monoclinic Al1 Ga3 N3 P1 [Pm, No. 6] was studied in optB88-vdW (remark: doubtful: it includes the strain energy of another functional's geometry), where its mixing enthalpy with respect to Pmm2 Ga<sub>3</sub>AlN<sub>4</sub> and Pmm2 Ga<sub>3</sub>AlP<sub>4</sub> equals 158.9 meV per atom.